Calculated properties

[DFT (r2SCAN)] CoCuS4Sn (space group Imma): electron effective mass = 0.71 m_e
[DFT (r2SCAN)] In3Ni7 (space group C2/m): ρλ along the worst axis = 29.5 ×10⁻¹⁶ Ω m²
[r2SCAN+rVV10] Ba3SrTe4 (space group Cmmm): mean net atomic charge of Ba from Bader analysis = 1.41 e, mean net atomic charge of Sr from Bader analysis = 1.50 e, mean net atomic charge of Te from Bader analysis = -1.43 e
[DFT (r2SCAN)] Ti2FeAs (space group P21/m) (remark: metallic, and in good metals electrons carry most of the heat): B/G = 2.82, longitudinal elastic wave velocity (vl) = 5.55 km s⁻¹, transverse elastic wave velocity vt = 2.72 km s⁻¹, average elastic wave velocity vm = 3.06 km s⁻¹, ΘD = 368 K, glass limit of κ_lat = 1.0 W/(m·K)
[r2SCAN+U] Ba2Cr3O8Y (space group P4/mmm): μ_0M_s = 0.22 T, P(EF) = -54 %
[DFT (r2SCAN)] Hf4Ir7Si6 (space group Im-3m): 400–700 nm absorption cross section per volume of a sphere in water in the small-particle limit = 6.2 μm²/μm³, 700–1350 nm absorption cross section per volume of a sphere in water in the small-particle limit = 1.2 μm²/μm³
[DFT (r2SCAN)] VMoGaC (space group P-6m2): unscreened plasma frequency = 3.96 eV, root-mean-square Fermi velocity = 4.13 ×10⁵ m/s, ρ·λ = 13.8 ×10⁻¹⁶ Ω m², lowest free-carrier plasma energy = 1.51 eV, largest principal value of ωp = 4.73 eV, resistivity × MFP along the best axis = 9.80 ×10⁻¹⁶ Ω m²
[r2SCAN+U] BrCl4Pu2 (space group R-3m): Vzz(Br) = 17.5 ×10²¹ V/m², quadrupole asymmetry parameter for bromine = 0.00, size of the Br NMR quadrupolar coupling CQ = 131 MHz, highest Br NQR frequency = 65.5 MHz
[r2SCAN+rVV10] Li2Te3Th (space group C2/m): m* of holes at 15° from the normal to (001) = 0.50 m_e, valence-band hole effective mass at an angle of 15° to a = 1.3 m_e, hole effective mass along the b axis = 1.4 m_e
[DFT (r2SCAN)] BaRh3 (space group R-3m): Ba 5p orbital occupancy per atom = 5.9, occupied Ba 5p band center relative to the Fermi level = -12.65 eV, Rh 4d orbital occupancy per atom = 8.4, occupied Rh 4d band center relative to the Fermi level = -2.10 eV
[DFT (r2SCAN)] Cs2GeP4O13 (space group P-1): mean Bader atomic volume of cesium = 36.1 Å^3, mean Bader atomic volume of germanium = 5.8 Å^3, mean Bader atomic volume of phosphorus = 2.9 Å^3, mean Bader atomic volume of oxygen = 16.2 Å^3
[DFT (r2SCAN)] HfTiZn2 (space group P4/mmm): Im ε_inter at ħω = 0.5 eV = 29, Im ε_inter at ħω = 0.75 eV = 22, Im ε_inter at ħω = 1 eV = 25, Im ε_inter at ħω = 1.25 eV = 28, Im ε_inter at ħω = 1.5 eV = 24, Im ε_inter at ħω = 2 eV = 17
[DFT (r2SCAN)] AlCScY2 (space group P4/mmm): mean Bader atomic volume of yttrium = 16.8 Å^3, mean Bader atomic volume of scandium = 13.1 Å^3, mean Bader atomic volume of aluminum = 42.3 Å^3, mean Bader atomic volume of carbon = 19.1 Å^3
[hybrid DFT (HSE06)] O6PbVW (space group C2): maximum absolute site-projected moment within V spheres = 0.79 μ_B
[r2SCAN+U] F6SnVZn (space group P-31c): bulk modulus B = 74 GPa
[DFT (r2SCAN)] BaF8PbZn2 (space group I-4): mean Bader atomic volume of barium = 23.2 Å^3, mean Bader atomic volume of lead = 20.4 Å^3, mean Bader atomic volume of zinc = 10.5 Å^3, mean Bader atomic volume of fluorine = 15.5 Å^3
[DFT (r2SCAN)] Ga6Ir7Sc4 (space group Im-3m): V/N = 15.9 Å³/atom
[r2SCAN+rVV10] C18H30Ag6N4O18S2 (space group P-1): shear modulus μ = 8.8 GPa, Young's modulus = 23.7 GPa, Poisson's coefficient ν = 0.34, ρ = 2.91 g/cc, bulk modulus under hydrostatic loading = 22.4 GPa, universal elastic anisotropy index = 4.9
[r2SCAN+U+rVV10] Br6CoZn2 (space group Ibam): formation energy = -0.86 eV per atom
[DFT (r2SCAN)] Cr4InMnS8 (space group F-43m): Im ε_inter at ħω = 0.5 eV = 2.3, Im ε_inter at ħω = 0.75 eV = 3.0, Im ε_inter at ħω = 1 eV = 4.0, Im ε_inter at ħω = 1.25 eV = 0.59, Im ε_inter at ħω = 1.5 eV = 0.65, Im ε_inter at ħω = 2 eV = 2.9
[DFT (r2SCAN)] Tl2CuZnF6 (space group I4/mmm): separation of the two highest valence bands in the VBM spin channel = 0.06 eV
[r2SCAN+rVV10] La6P5Te (space group C2/m): formation energy = -1.86 eV per atom
[r2SCAN+rVV10] WMoTe3Se (space group P-6m2): bulk modulus B = 43 GPa
[r2SCAN+rVV10] As2P3STh6 (space group C2/m): Im ε_inter at ħω = 3 eV = 5.0, Im ε_inter at ħω = 5 eV = 11